Calculated properties

## W2RhIr2B5 (Imm2)
DFT (r2SCAN) results
elastic constant (C44): 187 GPa
elastic constant (C55): 164 GPa
elastic constant (C66): 179 GPa

## CaV4O8 (C2/m)
r2SCAN+U results
elastic constant (C46): 1.9 GPa

## Rh3In (I4/mmm)
DFT (r2SCAN) results
elastic constant (C11): 294 GPa
elastic constant (C12): 173 GPa
elastic constant (C13): 175 GPa
elastic constant (C33): 304 GPa
elastic constant (C44): 115 GPa
elastic constant (C66): 99.1 GPa

## Sn₅Ga₂Au₄ (C2/m)
DFT (r2SCAN) results
elastic constant (C11): 91.1 GPa
elastic constant (C12): 74.5 GPa
elastic constant (C13): 63.9 GPa
elastic constant (C22): 70.5 GPa
elastic constant (C23): 57.9 GPa
elastic constant (C33): 100 GPa

## In₃Pd₄Mg₂ (P3̄m1)
DFT (r2SCAN) results
remark: elastically unstable
elastic constant (C11): 171 GPa
elastic constant (C12): 91.6 GPa
elastic constant (C13): 63.8 GPa
elastic constant (C33): 164 GPa
elastic constant (C44): 18.7 GPa
elastic constant (C14): 29.7 GPa

## C₄H₇N₅O (P1̄)
r2SCAN+rVV10 results
elastic constant (C45): -3.5 GPa
elastic constant (C46): 5.8 GPa
elastic constant (C56): 2.0 GPa

## Y₆GeSe₂S₃ (C2/m)
DFT (r2SCAN) results
elastic constant (C44): 72.7 GPa
elastic constant (C55): 72.5 GPa
elastic constant (C66): 53.7 GPa
elastic constant (C15): -24.2 GPa
elastic constant (C25): 24.1 GPa
elastic constant (C35): 0.5 GPa

## SnNi₂Tb₂ (Immm)
DFT (r2SCAN) results
elastic constant (C44): 21.3 GPa
elastic constant (C55): 42.1 GPa
elastic constant (C66): 55.3 GPa